an O vacancy near the interface of monoclinic HfO2(001) on amorphous SiO2, 5.9 Å into the monoclinic HfO2 from interface 1, at a site bonded to 3 Hf by HSE06 (remark: one site in one model; shallow levels aren't counted) → equilibrium defect charge state for E<sub>F</sub> at the monoclinic HfO<sub>2</sub> VBM 2 e, stable charge state for a Fermi level at the conduction band bottom of monoclinic HfO<sub>2</sub> -2 e